Computed values

1. Cu2MnHfS4 in I-42m: r²SCAN shifted to the HSE06 gap refractive index at 589 nm (E ⊥ c) 2.83, refractive index at 589 nm for light polarized along c 2.92
2. monoclinic ZrLaBaN3 in P21/m, No. 11: r²SCAN shifted to the HSE06 gap refractive index n along [010] at λ = 589 nm 3.05, refractive index at 589 nm at 18° to the c axis 3.13, refractive index at 589 nm in a direction 30° from the a axis 3.30
3. monoclinic C14H12Br2O6Zn in C2/c, No. 15: r²SCAN+rVV10 shifted to the HSE06 gap refractive index n along [010] at λ = 589 nm 1.82, refractive index at 589 nm in a direction 44° from the a axis 1.84, refractive index at 589 nm at 29° to the c axis 1.87
4. monoclinic BaAgCsBr4 in P21/m, No. 11: r²SCAN+rVV10 shifted to the HSE06 gap refractive index n along [010] at λ = 589 nm 1.83, refractive index at 589 nm in a direction 39° from the a axis 1.85, refractive index at 589 nm at 19° to the c axis 1.88
5. KLuP2S6 in P-1: r²SCAN shifted to the HSE06 gap refractive index at 589 nm in a direction 49° from the a axis 2.22, refractive index at 589 nm in a direction 43° from the a axis 2.31, refractive index at 589 nm at 39° to the c axis 2.46
6. trigonal PaInMnO6 in P312, No. 149: r²SCAN+U shifted to the HSE06 gap refractive index at 589 nm (E ⊥ c) 2.37, refractive index at 589 nm for light polarized along c 2.36
7. Fr2AmO2F4 in C2/m: r²SCAN shifted to the HSE06 gap refractive index at 589 nm at 39° to the c axis 1.59, refractive index n along [010] at λ = 589 nm 1.62, refractive index at 589 nm in a direction 39° from the a axis 1.82
8. monoclinic CoZnF4 in P21/c, No. 14: r²SCAN+U shifted to the HSE06 gap refractive index n along [010] at λ = 589 nm 1.54, refractive index at 589 nm in a direction 32° from the a axis 1.54, refractive index at 589 nm at 54° to the c axis 1.56
9. triclinic PdLiH2F8 in P-1, No. 2: r²SCAN+rVV10 shifted to the HSE06 gap RI at 589 nm (vibration direction 4° from b) 0.73, refractive index at 589 nm at 15° to the c axis 1.83, refractive index at 589 nm in a direction 14° from the a axis 2.67
10. Cs3TlMn2Br8 in P-3m1: r²SCAN+U+rVV10 shifted to the HSE06 gap refractive index at 589 nm (E ⊥ c) 1.80, refractive index at 589 nm for light polarized along c 1.87
11. Cu2FeO4 in Imma: r²SCAN+U shifted to the HSE06 gap real part of the refractive index for E ∥ a at 589 nm 4.50, refractive index n along [010] at λ = 589 nm 4.91, refractive index at 589 nm for light polarized along c 3.79
12. CdThMo3O12 in P63/m: r²SCAN shifted to the HSE06 gap refractive index at 589 nm (E ⊥ c) 2.04, refractive index at 589 nm for light polarized along c 2.07